Calculated properties

At the r²SCAN, intrinsic part, bands filled at 300 K level, Sc2SbS in Pnma, #62 shows a σSH (r2SCAN, spin ∥ spin current) of 50 ħ/e S/cm and an intrinsic spin Hall conductivity calculated with r²SCAN of -108 ħ/e S/cm.
According to Boltzmann equation in the hybrid HSE06, CaSiO3 in C2/c (temperature: 300) has a mean phonon thermal conductivity at 300 K from Boltzmann transport with the HSE06 hybrid functional of 4.01 W/(m·K), a lowest directional lattice thermal conductivity at 300 K from the Boltzmann transport equation with HSE06 of 2.79 W/(m·K), a ratio of largest to smallest principal lattice thermal conductivity at 300 K from the phonon Boltzmann equation at the HSE06 level of 2.18, an average phonon broadening relative to mode frequency at 300 K from the BTE with the HSE06 hybrid functional of 2.54 % and a coherence fraction κC/κL at 300 K (HSE06, BTE) of 16.30 %. As measured, CaSiO3 (wollastonite, P-1) has a thermal conductivity of 4.04 W/(m K) (298 K).
According to G0W0 with spin-orbit coupling, SbS2 in P21, #4 has a calculated Eg of 1.90 eV.
At the G0W0 with the Bethe-Salpeter equation (from r²SCAN) level, K2TeO3 (potassium tellurite) in P-3, #147 shows a lowest direct excitonic transition energy from G₀W₀ and the Bethe–Salpeter equation of 4.78 eV and a calculated exciton binding energy included in the optical gap of 1.66 eV.
At the HSE06 level, Tl2CeAg2S4 in C2/m, #12 shows a calculated direct band gap of 1.95 eV, a ρ of 6.64 g/cm3 and an E_compound − E_competing phases of 61 meV per atom.
According to a fit to the RPA's screening (on r²SCAN's bands), ZnIn2SnP4 in I-42m, #121 has a screening parameter of 1.20 Å⁻¹.
At the r²SCAN level, Tb2SeS in R-3m, #166 shows a heat of formation of -2.19 eV per atom.
According to r²SCAN, with independent particles, V2NH in R-3m, #166 has an imaginary part of the film's refractive index at 365 nm of 3.79 and a Re(ñ) of the film at 365 nm of 2.48.